Computed values

Calculations on a (111)-oriented surface of BiPbTlPd (#36) with r2SCAN+rVV10 yield a surface energy of 0.65 J/m². Calculations on TaRhO4 (#109) with r²SCAN yield a rigidity modulus of 94 GPa and a modulus of elasticity in tension of 250 GPa. Calculations on delta-lanthanum metaborate with r²SCAN yield a ΔHf of -2.98 eV atom⁻¹. With r2SCAN+rVV10, we obtain for ScAgSe2 (#164) a total magnetic moment per atom of 0.00 μ_B/atom.